DFT results

gas-phase dissociative ionization e⁻ + GeMe2(CF3) → GeMe(CF3) + CH3⁺ + 2 e⁻; PBE0-D3(BJ)//ωB97X-D3(BJ) (remark: not checked against measurements); thermodynamic threshold energy at 0 K: 12.11 eV
gas-phase DEA reaction AsOI$_2$ + e⁻ → AsOI + I⁻; PBE0-D3(BJ)//ωB97X-D3(BJ) (remark: not checked against measurements); thermodynamic threshold energy at 0 K: -2.32 eV